PBEsol gives rock-salt InN (Fm-3m) a lattice constant a of 4.640 Å, a density of 8.563 g/cm³, a mean distance to the nearest neighbour of 2.320 Å and a shortest distance between two atoms of 2.320 Å. As measured, InN (wurtzite, P63mc) has a density of 6810 kg/m³, or 6.81 g/cm³ (300 K).
PBE predicts that VMoO₂ (P3̄m1) (remark: doubtful) has a lattice constant a of 2.736 Å, a lattice constant c of 5.968 Å, a density of 7.680 g/cm³, a mean distance to the nearest neighbour of 2.153 Å and a shortest distance between two atoms of 2.134 Å.